Crystal & Space group & Functional & Formation energy [eV per atom] \\
\hline
WTaHfN3 & Imm2, orthorhombic & DFT-PBEsol & -1.03 \\